Calculated properties

At the DFT-r2SCAN level, LaNi4Al6 (space group P-6m2) shows a bulk elastic modulus of 126 GPa.

According to DFT-r2SCAN, RuRh4Ga5 (space group P4/mmm) has a bulk elastic modulus of 213 GPa.

At the DFT-r2SCAN level, β-lithium orthovanadate shows a bulk elastic modulus of 70 GPa.

According to DFT-r2SCAN, Hf4Fe7Si6 (space group Im-3m) has a bulk elastic modulus of 169 GPa.

At the DFT-r2SCAN level, FePS (space group P21/c) shows a bulk elastic modulus of 170 GPa.

At the r2SCAN+U level, Ca2NiAsO6 (space group P21/m) shows a bulk elastic modulus of 155 GPa.

At the DFT-r2SCAN level, Pt5SiSb (space group P4/mmm) shows a bulk elastic modulus of 210 GPa.

According to r2SCAN+rVV10, MgGa2Se4 (space group P-42m) has a bulk elastic modulus of 45 GPa.